DFT results

## F/AlN(0001) at θ = 0.75 F per surface Al, surface Al atom (bonded to 3 N and F; 1.8 Å below the adsorbate-free surface's top heavy atom) beside intact adsorbed EtSH, coverage 1.00 per nm²
r2SCAN ΔSCF on r2SCAN+rVV10 geometries results
remark: its lab check passed, but had no case like this; the slab has an unscreened polarization field; the slab's own field lowers the top's lines by roughly 0.55 eV against the substrate's; a bond of the surface opens
Al 2p3/2 core-level shift with respect to the substrate line: 0.85 eV
initial-state part of BE(Al 2p3/2) − BE(substrate Al 2p3/2): 0.56 eV

## Al2O3(1-102) (α phase, hydroxylated, terminal OH: 4.1 nm⁻², bridging OH: 4.1 nm⁻²), surface Al atom (bonded to 5 O, and to N of the adsorbate; 1.6 Å below the adsorbate-free surface's top heavy atom) beside intact adsorbed aniline, coverage 0.82 per nm²
PBEsol ΔSCF on r2SCAN+rVV10 geometries results
Al 2p3/2 core-level shift with respect to the substrate line: 0.04 eV